First-principles data

Formula  Symmetry  System  Theory  Remark  Result
Ca-substituted polar orthorhombic HfO$_2$ with Ca on 6.25% of cation sites and 3.12% of the O sites vacant to compensate it  -  (111) epitaxial film, biaxial strain of 0%, alloy modelled by one Hf$_{30}$Ca$_2$O$_{62}$ SQS, spatially uniform switching via a tetragonal structure  LDA  not checked against measurements; the tetragonal structure is distorted  switching barrier 54.4 meV per formula unit; energy of the reversed state relative to the start, with the dopants left in place 39.0 meV per formula unit; spontaneous polarization (half the charge switched along c) 47.3 μC/cm²
the reaction CH3Br* → CH3* + Br* on Si-terminated ZrSi2(021) (axes c < a < b)  -  -  harmonic transition-state theory on RPBE//rev-vdW-DF2  -  log10 of the forward rate constant in s⁻¹ (200 °C) 3.8; log10 of the forward rate constant in s⁻¹ (300 °C) 5.4; log10 of the forward rate constant in s⁻¹ (400 °C) 6.5; log10 of the backward rate constant in s⁻¹ (300 °C, per site at unit coverages) -12.4; log10 of the reaction probability per collision from the gas (300 °C) -10.3
rutile SnO2  P42/mnm  Cd on Sn's site, charge -1, spin 1/2, about C2h symmetry, nucleus: Sn with 6 O at 2.06 to 2.07 Å, 4.21 Å from the atom with the most spin, mean of 4 alike  r2SCAN on HSE06 geometries  the isotropic part lacks core polarization  isotropic ¹¹⁹Sn hyperfine coupling a 18.0 MHz; axial ¹¹⁹Sn hyperfine coupling b (A∥ = a + 2b) 0.20 MHz
tungsten mononitride  Pm-3m, no. 221  He trapped at a vacancy of W, nearest neighbors of He: 4 N  RPBE on rescaled r2SCAN geometries  not checked against measurements  binding energy of interstitial He to the vacancy (positive if they attract, without zero-point energy) 0.31 eV; binding energy of interstitial He to the vacancy (positive if they attract, with zero-point energy from r2SCAN) 0.33 eV
amorphous multicomponent oxide with In, Ga and Zn cations in a mole ratio of 3:1:1  -  In atom (bonded to 5 O; 3.99 Å from the defect) at an O vacancy holding one H (charge -1; as H on metal; the missing O was bonded to 2 In and 2 Zn; nearest metals Zn at 1.7 Å, In at 1.9 Å, Zn at 2.2 Å, In at 2.4 Å and Zn at 3.3 Å)  r²SCAN  such values missed their lab check, which had only other elements; a learned potential made the glass; it may ionize in a larger cell; metals trap two of the electrons, and in HSE06 such forms are almost never as stable as charge +1  quadrupole coupling C_Q of ¹¹⁵In 188 MHz; field-gradient asymmetry η 0.37
orthorhombic Hf0.5Zr0.5O2 between TiN(111) electrodes with 5.6 more O per nm²  -  Hf atom (bonded to 1 N at 2.01 Å and 6 O at 2.10 to 2.38 Å; bonded to the added N; 2.9 Å into the orthorhombic Hf0.5Zr0.5O2 from the electrode's outer plane that the polarization points towards) at N on O's site (4.0 Å into the orthorhombic Hf0.5Zr0.5O2 from the electrode's outer plane that the polarization points towards) in a stack  r2SCAN ΔSCF  atoms' shifts narrowly missed their lab check; one small model of the interface; the oxide has a head-to-head domain wall; a final state screened by an electron from the metal, up to 1 eV under the poorly screened one; the oxide's binding energies are probably too high  difference of the Hf 4f binding energy from that of gaseous HfF4 (the solid's counted from the Fermi level, and the gas's from the vacuum level) -8.24 eV
AlSb (F-43m) with C on 3.12% of the Sb sites (5.4×10²⁰ cm⁻³)  -  periodic array of neutral dopants, at the undoped r2SCAN+rVV10 lattice, no spin-orbit coupling  r²SCAN  not checked against measurements  band velocity relative to the undoped band's (corrected for the array's band folding, at the Fermi surface) 0.98; spectral weight kept by the unfolded band (at the Fermi surface) 86 %; share of the band on C (at the Fermi surface) 0.5 %; share of the band on the replaced atom before doping (at the Fermi surface) 2.7 %
HfSiO4  I41/amd  B on Si's site next to P on Si's site, charge 0  r²SCAN  such values missed their lab check  initial-state O 1s binding-energy shift from the perfect crystal (one atom 1.8 Å from the defect's centre, the lower in value of 2 sorts there) -0.52 eV; initial-state O 1s binding-energy shift from the perfect crystal (one atom 1.8 Å from the defect's centre, the higher in value of 2 sorts there) 0.96 eV; initial-state O 1s binding-energy shift from the perfect crystal (mean over 2 atoms 2.0 Å from the defect's centre, the lower in value of 2 sorts there) -0.55 eV; initial-state O 1s binding-energy shift from the perfect crystal (mean over 2 atoms 2.0 Å from the defect's centre, the higher in value of 2 sorts there) 1.02 eV; initial-state O 1s binding-energy shift from the perfect crystal (one atom 3.3 Å from the defect's centre, the lower in value of 2 sorts there) -0.58 eV; initial-state O 1s binding-energy shift from the perfect crystal (one atom 3.3 Å from the defect's centre, the higher in value of 2 sorts there) 1.01 eV
aqueous conversion of [Cu(C8H4O4)(H2O)2]⁻ (T-shaped, singlet, ligand bound by 1 carboxyl O) to [Cu(C8H4O4)(H2O)]⁻ (linear, singlet, ligand bound by 1 carboxyl O)  -  balanced by liquid water; ligand, in any protonation state: phthalate  PBE0-D3(BJ)/SMD//B3LYP-D4 with no outer waters  not checked against measurements  standard Gibbs energy change at 25 °C -4.5 kJ/mol
a shorted capacitor of wurtzite AlN (0001) between IrAl(110) electrodes  -  8 cation planes thick, CsCl-type IrAl strained to fit the film, abrupt single-domain model, polarized from bottom to top, with one N vacancy in the outermost layer at the bottom interface, one per 83 Å², neutral cell, planes counted from the interface that the polarization points away from  r2SCAN+rVV10  not checked against measurements; the electrode is strained by up to 5.8%; an electrode reconstructed  mean cation Bader charge in cation plane 1 2.36 e; mean cation Bader charge in cation plane 2 2.40 e; mean cation Bader charge in cation plane 3 2.40 e; mean cation Bader charge in cation plane 4 2.40 e; mean cation Bader charge in cation plane 5 2.40 e; mean cation Bader charge in cation plane 6 2.40 e
hexagonal lanthana  P-3m1, no. 164  substitutional Si on the La site (Si$_{\mathrm{La}}$), total spin moment of 0 μB in the +1 charge state and 1 μB in the 0 charge state  HSE06  one charge is never the lowest (negative U); depends on the cell's size; such values missed their lab check  relaxation energy (charge +1, from the geometry of charge 0) 1.07 eV; Huang Rhys factor (charge +1, from the geometry of charge 0) 36; effective phonon energy (charge +1, along the +1/0 configuration coordinate) 25 meV; effective phonon energy (charge 0, along the +1/0 configuration coordinate) 24 meV
gas-phase reaction of Al(N(CH$_3$)$_2$)3 with Si$_2$H$_6$ to form Al(N(CH$_3$)$_2$)2(SiH$_3$) and SiH$_3$N(CH$_3$)$_2$  -  -  ωB97X-D3(BJ)  -  activation entropy at 298 K and 1 bar (from separated reactants, singlet path) -180.9 J/(mol K); zero-point contribution to the activation enthalpy (from separated reactants, singlet path) 9.8 kJ/mol
wurtzite AlN  P63mc  Ca on Al's site next to interstitial H, net spin 0 μB at charge 0 and 1 μB at charge -1, in a metastable form at charge -1  HISS  one charge is never the lowest (negative U); one vibration describes it poorly; such values missed their lab check  Huang Rhys factor (charge 0, from the geometry of charge -1) 24; effective phonon energy (charge 0, along the 0/-1 configuration coordinate) 163 meV; effective phonon energy (charge -1, along the 0/-1 configuration coordinate) 77 meV; emission width at 0 K (hole capture at charge -1) 1.18 eV
theta-aluminum oxide  -  interstitial K (K$_{\mathrm{i}}$), at the energy minimum of the migration path  r²SCAN  not checked against measurements  lowest principal value of the elastic dipole (positive if it expands the crystal) (charge +1, Fermi level at the valence band top) 13.1 eV; middle principal value of the elastic dipole (positive if it expands the crystal) (charge +1, Fermi level at the valence band top) 21.5 eV; highest principal value of the elastic dipole (positive if it expands the crystal) (charge +1, Fermi level at the valence band top) 40.1 eV
clean Cu(100)  -  one impact of a neutral 25 eV Ar atom, θ = 0° from the surface normal, impact parameters b$_1$ = 0.95 Å and b$_2$ = 1.75 Å (both top-layer Cu), T$_{slab}$ = 0 K, depth = 0 at the topmost host atom, negative above  r2SCAN molecular dynamics  one trajectory, not a mean  kinetic energy of the slab (at 35.8 fs) 9.51 eV; kinetic energy of the slab (at 48.7 fs) 9.18 eV; kinetic energy of the slab (at 87.3 fs) 11.61 eV; kinetic energy of the slab (at 103.9 fs) 9.43 eV; kinetic energy of the slab (at 120.1 fs) 6.58 eV; kinetic energy of the slab (at 152.6 fs) 4.89 eV
α-cristobalite SiO2(101) with 4.9 single silanols per nm²  -  reaction O-Mn(iPr-amd)* + NH3 → O-Mn(NH2)* + HiPr-amd (co-reactant's ligand exchange; following O-H* + Mn(iPr-amd)2 → O-Mn(iPr-amd)* + HiPr-amd; the grafted Mn is bonded to one O and one OH of the surface; iPr-amd = N,N'-diisopropylacetamidinato), 1.63 nm² cell  transition-state theory on RPBE//r2SCAN+rVV10  r2SCAN+rVV10 missed its lab check on barriers; a barrierless path may exist  log10 of the rate constant of crossing the barrier in s⁻¹ (from the adsorbed state, 300 °C) 4.8; log10 of the rate constant of crossing the barrier in s⁻¹ (from the adsorbed state, 400 °C) 5.9
model 2 of the amorphous SiO$_2$/amorphous InGaZnO$_4$ heterostructure  -  In atom (bonded to 5 O at 2.07 to 2.26 Å and 1 Cl at 2.61 Å; bonded to the added Cl; 1.8 Å into the amorphous InGaZnO4 from the interface) at an O vacancy with added 2 Cl (charge 0; 1.9 Å into the amorphous InGaZnO4 from the interface) in a stack  PBEsol ΔSCF on HSE06 geometries  atoms' shifts narrowly missed their lab check; one small model of the interface; includes a wider rearrangement of the stack  core-level In 3d binding-energy shift (relative to the mean line inside the amorphous InGaZnO4 without the defect) 0.64 eV; initial-state part of the In 3d shift (relative to the mean line inside the amorphous InGaZnO4 without the defect) 0.57 eV; final-state (screening) part of the In 3d shift (relative to the mean line inside the amorphous InGaZnO4 without the defect) 0.07 eV
homogeneous gas-phase protolytic reaction between Sc(NH$_2$)Br$_2$ and NH$_3$ producing Sc(NH$_2$)$_2$Br and HBr  -  -  ωB97X-D3(BJ)  -  reaction entropy at 298 K and 1 bar 1.8 J/(mol K); zero-point contribution to the reaction enthalpy -12.8 kJ/mol
h-BN  P63/mmc  Si on B's site next to a vacancy of N, at the measured lattice, charge -1, spin 1/2, about C2 symmetry, nucleus: B with 3 N at 1.42 to 1.44 Å, 2.68 Å from the atom with the most spin, mean of 2 alike  PBEsol on HSE06 geometries  -  isotropic ¹¹B hyperfine coupling a 1.79 MHz; axial ¹¹B hyperfine coupling b (A∥ = a + 2b) 1.11 MHz; quadrupole coupling eQVzz/h of ¹¹B 3.46 MHz; net spin on the atom (in its Voronoi cell) 0.016 electrons
TiO$_2$(001) (anatase, hydroxylated, terminal OH at 4.7 nm⁻²)  -  C atom (bonded to 2 C and N) of intact adsorbed aniline, adsorbed at an areal density of 0.78/nm²  r2SCAN on r2SCAN+rVV10 geometries  the real surface's full reconstruction is left out  Bader charge of C (ground state) 0.23 e; Bader charge of C (with the core hole, counting its charge) -0.88 e; adsorbate's gain of Bader electrons with the core hole (which overstates the charge transfer) 0.13
Cl-covered monoclinic HfO$_2$(-111), 9.2 Cl atoms/nm²  -  reaction Hf* + 4 Cl* + 3 iPrOH(g) → Hf vacancy + HfCl(OiPr)3(g) + 3 HCl(g) at a top Hf atom (originally bonded to 4 O and 3 Cl), 1.31 nm² slab cell  HSE06-D3(BJ)//r2SCAN+rVV10  r2SCAN+rVV10 missed its lab check on which materials etch; includes the strain of a crowded layer; may include a rearrangement of the surface  overall reaction energy per atom removed 2.43 eV
polar orthorhombic (Pca21) ZrO$_2$ with Sr on 3.12% of the cation sites and Mo on 3.12% of the cation sites  -  cell relaxed to zero stress, single Zr$_{30}$SrMoO$_{64}$ SQS, lowest-energy polarization inversion path found with no imposed uniformity, 32 f.u.  LDA  not checked against measurements  switching barrier 16.0 meV per formula unit
Ge(001)-(2×1)-H surface  -  reaction Si3H8(g) + H* → SiH3* + Si2H6(g) (exchange with a surface group; the two bonds swap partners) at a surface Sn atom next to Ge, in-plane supercell area 2.56 nm²  transition-state theory on ωB97M-V//r2SCAN+rVV10 with a CCSD(T) cluster correction  not checked against measurements  log10 of the rate of crossing the barrier in s⁻¹ (from the gas at 1 Torr, per free site, 300 °C) -12.3; log10 of the rate of crossing the barrier in s⁻¹ (from the gas at 1 Torr, per free site, 400 °C) -10.3; log10 of the rate of crossing the barrier in s⁻¹ (from the gas at 1 Torr, per free site, 500 °C) -8.7; log10 of the rate constant of crossing the barrier in s⁻¹ (from the adsorbed state, 300 °C) -5.0; log10 of the rate constant of crossing the barrier in s⁻¹ (from the adsorbed state, 400 °C) -2.3; log10 of the rate constant of crossing the barrier in s⁻¹ (from the adsorbed state, 500 °C) -0.3
amorphous multicomponent oxide with In, Ga and Zn cations in a mole ratio of 1:3:6  -  O atom (bonded to 1 In and 2 Ga; 3.50 Å from the defect) at an O vacancy holding one H (charge -1; as H on metal; the missing O was bonded to 4 Zn; nearest metals Zn at 1.6 Å, Zn at 1.8 Å, Zn at 1.8 Å, Zn at 2.3 Å and Zn at 3.1 Å)  LAK on r2SCAN geometries  such values missed their lab check; a learned potential made the glass; metals trap two of the electrons, and in HSE06 such forms are almost never as stable as charge +1  quadrupole coupling C_Q of ¹⁷O 5.21 MHz